Simulation summary

With r2SCAN+rVV10, we obtain for trigonal InSnSe (P$\bar{3}$m1) an average Bader volume of In of 25.1 Å³, an average Bader volume of Sn of 32.4 Å³ and an average Bader volume of Se of 36.9 Å³.
Calculations on Y3Au3Sb4 (I-43d) with r2SCAN yield an average Bader volume of Y of 16.2 Å³, an average Bader volume of Au of 25.6 Å³ and an average Bader volume of Sb of 29.5 Å³.
Calculations on monoclinic Zn$_{2}$Sn$_{3}$O$_{8}$ (C2/m) with r2SCAN yield an average Bader volume of Zn of 10.9 Å³, an average Bader volume of Sn of 10.1 Å³ and an average Bader volume of O of 13.6 Å³.
Calculations on tetragonal CdBeSe$_{2}$ (I$\bar{4}$2d) with r2SCAN yield an average Bader volume of Cd of 21.1 Å³, an average Bader volume of Be of 2.4 Å³ and an average Bader volume of Se of 32.6 Å³.
With r2SCAN+rVV10, we obtain for Sr3Al2Bi4 (C2/c) an average Bader volume of Sr of 22.1 Å³, an average Bader volume of Al of 13.3 Å³ and an average Bader volume of Bi of 53.8 Å³.
Calculations on Ca2RhIr3P4 (P-4m2) with r2SCAN yield an average Bader volume of Ca of 12.2 Å³, an average Bader volume of Rh of 17.2 Å³, an average Bader volume of Ir of 19.8 Å³ and an average Bader volume of P of 15.1 Å³.
Calculations on orthorhombic MnNiRh$_{3}$ (Pnma) with r2SCAN yield an average Bader volume of Mn of 9.8 Å³, an average Bader volume of Ni of 10.8 Å³ and an average Bader volume of Rh of 15.0 Å³.
Calculations on La2Au4ZnGe3 (P-4m2) with r2SCAN yield an average Bader volume of La of 22.3 Å³, an average Bader volume of Au of 23.8 Å³, an average Bader volume of Zn of 14.6 Å³ and an average Bader volume of Ge of 17.9 Å³.
Calculations on monoclinic LaRuZn (P2$_{1}$/c) with r2SCAN yield an average Bader volume of La of 22.7 Å³, an average Bader volume of Ru of 22.9 Å³ and an average Bader volume of Zn of 18.1 Å³.
Calculations on monoclinic KGa$_{3}$Cl$_{8}$ (C2/m) with r2SCAN+rVV10 yield an average Bader volume of K of 22.3 Å³, an average Bader volume of Ga of 15.7 Å³ and an average Bader volume of Cl of 32.6 Å³.
Calculations on K2NiF4-type Sr$_{2}$CrO$_{4}$ with r2SCAN+U yield an average Bader volume of Sr of 16.0 Å³, an average Bader volume of Cr of 6.6 Å³ and an average Bader volume of O of 13.2 Å³.
Calculations on CaCu2Al4 (Pnma) with r2SCAN yield an average Bader volume of Ca of 14.6 Å³, an average Bader volume of Cu of 26.4 Å³ and an average Bader volume of Al of 13.5 Å³.
With r2SCAN, we obtain for monoclinic Sc$_{4}$MgO (C2/c) an average Bader volume of Sc of 19.9 Å³, an average Bader volume of Mg of 27.4 Å³ and an average Bader volume of O of 12.4 Å³.
Calculations on tetragonal Zr$_{4}$O$_{5}$N$_{2}$ (I4cm) with r2SCAN yield an average Bader volume of Zr of 10.2 Å³, an average Bader volume of O of 12.1 Å³ and an average Bader volume of N of 14.9 Å³.
With r2SCAN, we obtain for Hf2Ni12P7 (P-6) an average Bader volume of Hf of 12.8 Å³, an average Bader volume of Ni of 10.2 Å³ and an average Bader volume of P of 13.9 Å³.
Calculations on tetragonal BaLaNiO$_{4}$ (I4mm) with r2SCAN+U yield an average Bader volume of Ba of 21.2 Å³, an average Bader volume of La of 18.4 Å³, an average Bader volume of Ni of 7.7 Å³ and an average Bader volume of O of 12.5 Å³.
Calculations on tetragonal Ca$_{2}$PoF$_{2}$ (I4/mmm) with r2SCAN yield an average Bader volume of Ca of 13.1 Å³, an average Bader volume of Po of 47.4 Å³ and an average Bader volume of F of 13.9 Å³.
With r2SCAN, we obtain for tetragonal CaSc$_{4}$In$_{5}$ (P4/mmm) an average Bader volume of Ca of 15.3 Å³, an average Bader volume of Sc of 13.6 Å³ and an average Bader volume of In of 33.0 Å³.
With r2SCAN, we obtain for Zr3Ti2Co4 (C2/m) an average Bader volume of Zr of 15.3 Å³, an average Bader volume of Ti of 11.3 Å³ and an average Bader volume of Co of 18.7 Å³.
Calculations on monoclinic NaGeTeO$_{5}$ (C2/c) with r2SCAN yield an average Bader volume of Na of 8.8 Å³, an average Bader volume of Ge of 8.1 Å³, an average Bader volume of Te of 10.8 Å³ and an average Bader volume of O of 15.5 Å³.
Calculations on rhombohedral NaScIn$_{2}$I$_{6}$ (R3) with r2SCAN+rVV10 yield an average Bader volume of Na of 9.9 Å³, an average Bader volume of Sc of 11.4 Å³, an average Bader volume of In of 34.4 Å³ and an average Bader volume of I of 50.0 Å³.
With r2SCAN, we obtain for orthorhombic GaPu$_{3}$S$_{6}$ (Cmc2$_{1}$) an average Bader volume of Ga of 12.9 Å³, an average Bader volume of Pu of 20.7 Å³ and an average Bader volume of S of 28.0 Å³.
With r2SCAN+rVV10, we obtain for orthorhombic K$_{2}$Ge$_{3}$As$_{3}$ (Pnnm) an average Bader volume of K of 22.6 Å³, an average Bader volume of Ge of 23.4 Å³ and an average Bader volume of As of 33.6 Å³.
Calculations on monoclinic Ag$_{5}$Ga$_{2}$Al$_{2}$ (C2/m) with r2SCAN yield an average Bader volume of Ag of 18.8 Å³, an average Bader volume of Ga of 16.4 Å³ and an average Bader volume of Al of 12.9 Å³.
With r2SCAN, we obtain for Ta3FeN (Cmcm) an average Bader volume of Ta of 14.5 Å³, an average Bader volume of Fe of 15.4 Å³ and an average Bader volume of N of 10.0 Å³.
With r2SCAN+U, we obtain for monoclinic Ba$_{2}$AcPuO$_{6}$ (P2$_{1}$/c) an average Bader volume of Ba of 24.7 Å³, an average Bader volume of Ac of 21.4 Å³, an average Bader volume of Pu of 14.7 Å³ and an average Bader volume of O of 15.8 Å³.
With r2SCAN, we obtain for monoclinic Li$_{3}$InRh$_{2}$O$_{6}$ (C2/m) an average Bader volume of Li of 3.1 Å³, an average Bader volume of In of 11.2 Å³, an average Bader volume of Rh of 11.8 Å³ and an average Bader volume of O of 12.4 Å³.
Calculations on tetragonal WNi$_{6}$Cu (P4/mmm) with r2SCAN yield an average Bader volume of W of 13.0 Å³, an average Bader volume of Ni of 10.9 Å³ and an average Bader volume of Cu of 10.8 Å³.
Calculations on cubic EuTl$_{3}$ (Pm$\bar{3}$m) with r2SCAN yield an average Bader volume of Eu of 21.6 Å³ and an average Bader volume of Tl of 30.9 Å³.
Calculations on tetragonal MgFeTiO$_{4}$ (P4$_{1}$) with r2SCAN+U yield an average Bader volume of Mg of 5.3 Å³, an average Bader volume of Fe of 9.3 Å³, an average Bader volume of Ti of 6.8 Å³ and an average Bader volume of O of 14.0 Å³.
With r2SCAN, we obtain for tetragonal LaMnNiP$_{2}$ (I$\bar{4}$m2) an average Bader volume of La of 21.3 Å³, an average Bader volume of Mn of 11.1 Å³, an average Bader volume of Ni of 12.6 Å³ and an average Bader volume of P of 20.5 Å³.
With r2SCAN, we obtain for hexagonal CeNi$_{5}$Sn (P6$_{3}$/mmc) an average Bader volume of Ce of 18.0 Å³, an average Bader volume of Ni of 12.6 Å³ and an average Bader volume of Sn of 18.1 Å³.